{"compound": "amorphous In-Ga-Zn oxide (In:Ga:Zn = 5:1:6)", "system": "O atom (neighbours Zn at 1.94 Å (which has 4 O), In at 2.16 Å (6 O), In at 2.20 Å (5 O)), defect-free, quenched sample 1, 1 eV broadening, energy scale calibrated to ZnO's measured peak", "method": "LAK with a full core hole on r2SCAN geometries", "remark": "such values missed their lab check; a learned potential made the glass", "O K-edge XANES onset energy at σ = 0.25 Mb [eV]": 530.89, "center of gravity of the O K-edge absorption from 528 to 548 eV [eV]": 538.19, "energy of the 1st of 5 peaks in the oxygen K-edge X-ray absorption spectrum [eV]": 532.7, "absorption peak position E_peak at the O K edge (peak 2 of 5) [eV]": 536.0, "oxygen K-edge NEXAFS peak position (3rd peak out of 5) [eV]": 538.6, "X-ray absorption peak energy Ep (O K edge, 4th of 5 peaks) [eV]": 542.6}
{"compound": "Mn adatom on a free-standing 1H-WS2 monolayer with a nearest-neighbour S divacancy in the top layer", "method": "HSE06+rVV10 on r2SCAN+rVV10 geometries", "remark": "the same calculation in r2SCAN+rVV10 missed its lab check", "binding energy at the global-minimum site with respect to the free atom, positive if bound [eV]": 2.91, "energy at the top of the pass-through barrier, relative to the atom far from the sheet [eV]": 2.01, "ΔE at the most stable site, relative to an adatom on the defect-free sheet [eV]": -2.58, "transition-state energy of through-layer migration, adatom on the pristine layer as reference [eV]": 2.34}
{"compound": "Cl adatom on clean W(110)", "system": "adsorbate surface density 0.88 × 10¹⁸ m⁻²", "method": "RPA@PBEsol//r2SCAN+rVV10", "remark": "not checked against measurements; the RPA's k-mesh may be too coarse", "adsorbate binding energy Eb (more negative = stronger binding) [eV]": -3.82}
{"compound": "Mg-Hf co-doped wurtzite AlN with 4.17% Mg and 4.17% Hf on the cation sites", "system": "fully relaxed Al44Mg2Hf2N48 supercell, one special quasi-random structure", "method": "DFT-PBEsol", "clamped static relative permittivity perpendicular to the c axis": 8.52, "low-frequency dielectric constant for E ∥ c, clamped cell": 10.45}
{"compound": "solid Sn(C4H9)2(C4H6S2) (C4H9 has SMILES [CH2-]CCC, C4H6S2 has SMILES CC([S-])=C(C)[S-])", "system": "molecular crystal, space group P-1, Z = 4 in the primitive cell", "method": "r2SCAN-D4//rev-vdW-DF2", "remark": "the same calculation in rev-vdW-DF2 missed its lab check on differences between like compounds", "energy of sublimation in the static-lattice approximation [kJ/mol]": 123.2, "latent heat of sublimation at 298 K, estimated by subtracting 2RT from the static energy [kJ/mol]": 118.2, "dispersion component (D4) of the static energy of sublimation [kJ/mol]": 72.9}
{"compound": "gaseous Ir(EtCp)", "method": "PBE0-D3(BJ)//ωB97X-D3(BJ)", "remark": "strong spin-orbit coupling is left out", "spin-state splitting (singlet minus triplet) [kJ/mol]": 24.8}
{"compound": "N on O's site in amorphous In-Ga-Zn oxide (In:Ga:Zn = 1:1:4)", "system": "at an O site originally bonded to Zn at 1.91 Å, Zn at 1.95 Å, Zn at 1.96 Å, In at 2.18 Å", "method": "hybrid DFT (HSE06)", "remark": "a learned potential made the glass; not checked against measurements, and a related check on crystals missed; the RPA puts such levels lower in energy; one site in one model", "(+1/-1) defect level below the bottom of the conduction band [eV]": 0.82}
{"compound": "the reaction cyclo[C(CH3)CH2CH2CH2CH2]* → cyclo[C(CH3)CH2CH2CH2CH]* + H* on Ir(211)", "method": "optB88-vdW//rev-vdW-DF2", "remark": "not checked against measurements", "surface reaction energy ΔE, each adsorbate in its own cell [eV]": -0.90}
{"compound": "amorphous InGaZnO4", "system": "O atom (bonded to 2 In and 1 Ga; 4.00 Å from the defect) at an O vacancy (charge +2; the missing O was bonded to 2 In and 1 Zn; nearest metals In at 2.2 Å, Ga at 2.4 Å, Zn at 2.7 Å, Ga at 3.0 Å and In at 3.0 Å)", "method": "DFT (r2SCAN)", "remark": "not checked against measurements; a learned potential made the glass; without the cell's charged background, about 0.2 eV higher per unit of positive charge; with the core hole its sign may differ", "initial-state O 1s binding energy relative to the average for oxygen in the defect-free film [eV]": -0.13, "O 1s BE shift (initial state only, same atom, defective minus pristine) [eV]": -0.30}
{"compound": "gaseous Si2H5", "system": "name: disilanyl radical", "method": "ωB97M-V//ωB97X-D3(BJ)", "Si 3p AO contribution to the ionized MO (vertical ionization) [%]": 83, "H 1s AO contribution to the ionized MO (vertical ionization) [%]": 7, "Si 3s AO contribution to the ionized MO (vertical ionization) [%]": 6, "r_rms (ionized orbital, vertical ionization) [angstrom]": 1.7}
{"compound": "electron-induced cleavage of a free RuBr2(CO)2 molecule into neutral RuBr2(CO), the CO⁺ fragment ion and 2 outgoing electrons", "method": "PBE0-D3(BJ)//ωB97X-D3(BJ)", "remark": "not checked against measurements", "Eth (thermochemical, 0 K) [eV]": 15.75}
{"compound": "SiMe2(NMe2)2 adsorbed on fluorinated monoclinic HfO2(-111), with 18.3 F per nm²", "system": "coverage 0.76 per nm², intact", "method": "r2SCAN+rVV10", "remark": "the surface is metastable, as it has a lower form; a bond of the surface opens", "closest bonding distance of adsorbate N to surface Hf [angstrom]": 2.34, "largest Δd(Si-N) on adsorption [angstrom]": 0.081, "largest Δd(C-N) on adsorption [angstrom]": 0.050, "largest Δd(Si-C) on adsorption [angstrom]": -0.023}